First-principles data

| Compound | System | Method | Remark | Orders of magnitude by which uptake on Cu(111) is faster than on SiOCH at 150 °C | Orders of magnitude by which uptake on Cu(111) is faster than on SiOCH at 250 °C | Orders of magnitude by which uptake on Cu(111) is faster than on SiOCH at 350 °C |
|---|---|---|---|---|---|---|
| bare Cu(111) vs. methylated a-SiO<sub>2</sub> as a SiOCH model (2.8 nm⁻² Si-CH<sub>3</sub>, 1.4 nm⁻² OH) | initial uptake of RuO4 with no inhibitor, precursor at 10 Pa | transition-state theory on optB88-vdW//r2SCAN+rVV10 (no better than guessing on published processes) | r2SCAN+rVV10 missed its lab check on sticking probabilities; first steps on ideal surfaces, not a film's selectivity; one patch of a glass that a learned potential made; the slab may have a lower form; this approach missed its lab check on selectivity; uptake on Cu(111) may be too high; uptake on SiOCH may be too low | 12.0 | 10.5 | 9.5 |